DFT results

lithium scandate (R3̄m) | r2SCAN | magnetic moment per atom 0.00 μB per atom
rubidium cadmium chloride (Pnma), (101) facet | r2SCAN+rVV10 | valence band maximum below the vacuum level 6.84 eV
Zr₇WP₁₆O₅₆ (P1̄) | PBE0 | mean atomic volume 14.9 A^3/atom
Co3Be5 (Cmmm), (001) surface, no spin | r2SCAN | surface energy per unit area 2.90 J/m²
Y2TaC2 (C2/c), face: (1 0 -1), rich: C | r2SCAN | surface energy of the most stable (101̄) termination in the C-rich limit 1.40 J/m² | Φ of the (101̄) surface (lowest-energy termination, C-rich limit) 2.82 eV
AlMg₄ (C2/m) | r2SCAN+rVV10 | shear modulus μ 19 GPa | E-modulus 50 GPa
Hg₂GeSe₄ (I4̄) | r2SCAN+rVV10 | shear modulus μ 18 GPa | E-modulus 47 GPa
TiGdSbO₆ (Pna2₁), elements: metals | HSE06 | formation energy E_f of the most favorable swap defect between two different elements 0.14 eV